Simulation summary

At the DFT-HSE06 level, an O vacancy with added N near the interface of amorphous SiO2 on amorphous InGaZnO4 (0.3 Å into the amorphous SiO2 from interface 1) (remark: one site in one model; shallow levels aren't counted; the passivant doesn't stay bonded at the defect; a nearby site is lower; a lower state of another sort isn't counted; includes a wider rearrangement of the stack; its depth differs with its charge) shows a stable charge with the Fermi level at the VBM of amorphous InGaZnO4 of 4 e and a stable charge with the Fermi level at the CBM of amorphous InGaZnO4 of -1 e.
According to DFT-r2SCAN, near-interface Cu_Ga in an a-Al$_2$O$_3$/a-InGaZnO$_4$ stack (depth in a-InGaZnO$_4$ = 1.9 Å, relative to interface 1) (remark: one site in one model; shallow levels aren't counted; includes a wider rearrangement of the stack; its depth differs with its charge) has a stable charge with the Fermi level at the VBM of amorphous InGaZnO4 of 2 e and a stable charge with the Fermi level at the CBM of amorphous InGaZnO4 of -1 e.
At the DFT-r2SCAN level, interstitial O near the interface of amorphous HfO2 on amorphous InGaZnO4 (0.5 Å into the amorphous HfO2 from interface 1, bonded to 1 Hf + 1 O + 1 Zn at charge 0, bonded to 1 Hf + 1 In + 1 Zn at charge -2) (remark: one site in one model; shallow levels aren't counted; includes a wider rearrangement of the stack; its depth differs with its charge) shows a stable charge with the Fermi level at the VBM of amorphous InGaZnO4 of 0.00 e and a stable charge with the Fermi level at the CBM of amorphous InGaZnO4 of -2 e.